First-principles data

crystal & space group & system & theory & remark & mean electron mass [electron masses] & experiment \\
\hline
HfS$_{3}$ & P2$_{1}$/m, monoclinic & biaxial ε$_{∥}$ = +3%, (001) plane & r²SCAN+rVV10 & - & 0.65 & - \\
In$_{2}$Ga$_{2}$AlN$_{5}$ & Imm2, orthorhombic & biaxial ε$_{∥}$ = -1%, (001) plane & LDA & - & 0.13 & - \\
GaBN$_{2}$ & P$\bar{6}$2m, hexagonal & external pressure of 1 GPa & GLLB-SC & - & 0.48 & - \\
ordered Ge$_{1.5}$Si$_{1.5}$N$_{4}$ & Pm, monoclinic & uniaxial strain ∥ [100]: -1.5% & PBEsol & - & 0.37 & - \\
Cs2Pb2Cl3Br3 & Cm & -1.6% biaxial strain in the (100) plane & PBEsol & - & 0.26 & - \\
Pb$_{2}$ZrTiO$_{6}$ & P4/mmm, tetragonal & external pressure of 12 GPa & r²SCAN+rVV10 & doubtful & 0.76 & - \\
Zn$_{6}$STe$_{5}$ & Cm, monoclinic & - & PBE & - & 0.11 & - \\
CsLiS & P6$_{3}$/mmc, hexagonal & - & PBE & - & 0.34 & - \\
GaAlO$_{3}$ & Pmn2$_{1}$, orthorhombic & - & PBEsol & - & 0.39 & - \\
γ-Si$_{3}$N$_{4}$ & Fd$\bar{3}$m, cubic & biaxial ε$_{∥}$ = -1.2%, (001) plane & PBEsol & - & 0.38 & Si3N4 (amorphous): electron mass = 0.5 m_e (film, approximate value) \\
CdHg2Te3 & C2 & +0.75% uniaxial strain along [100] & PBE+D4 & - & 0.35 & - \\
GaBNP & P$\bar{6}$m2, hexagonal & +1% biaxial (0001) strain at constant perpendicular cell length & PBE+D3(BJ) & - & 0.23 & - \\
argutite (GeO$_{2}$) & - & uniaxial strain ∥ [001]: +2% & PBEsol & - & 0.22 & - \\
cubic NaK2AsCl6 & Fm-3m, No. 225 & under 2 GPa & PBE+rVV10L & - & 0.51 & - \\
GeSi$_{2}$O$_{6}$ & C2, monoclinic & uniaxial strain ∥ [001]: -1% & PBEsol & - & 0.52 & - \\
H-LaBO3 & P21/m & -1% uniaxial strain along [001] & PBE+D3 & - & 2.76 & - \\